thallium cadmium triiodide (Pnma, No. 62); GGA-PBE; theoretical band gap E_g 2.29 eV
Ca₂ScCAs (P4/mmm, No. 123); r²SCAN; volume per atom 21.1 A^3/atom
Ba2OsH6 (Fm-3m); r2SCAN+rVV10; volume per atom 14.3 A^3/atom
CsFeO₃ (Pbcm, No. 57); r²SCAN; theoretical lowest direct bandgap 0.72 eV
murdochite-type PbCu₆O₈; r²SCAN; mass density 6.04 g/cc; cohesive energy 4.06 eV per atom [measured: density = 6.1 g/cm³ (murdochite, calculated from unit cell, X-ray)]
HfCd (Pm-3m, No. 221); r²SCAN; volume per atom 20.8 A^3/atom
BaLa₃O₄Cl₄ (P4mm, No. 99); GGA-PBE; maximum magnetic moment on an individual atom 0.21 μB; μ_0M 0.05 T; abs(P(E_F)) 98 %; energy of the lowest non-ferromagnetic order relative to the ferromagnetic state 2 meV per magnetic atom
Ni3PdS4 (P42/m), compare: mixture; GGA-PBEsol; E_g (PBEsol) 0.00 eV
Ca₃Zn₂P₂H₄ (I4/mmm, No. 139); GGA-PBE; formation enthalpy -0.62 eV per atom
Th2Cu2ZnGe (Pmn21); r²SCAN; mass density 9.75 g/cc; cohesive energy 4.59 eV per atom; N(E_F) 0.522 per eV per atom
NaLiLu₂O₄ (R3m, No. 160); HSE; formation enthalpy -2.92 eV per atom
MnRu3P2 (Pmn21); DFT-LDA; mass density 9.65 g/cc; N(E_F) 0.90 per eV per atom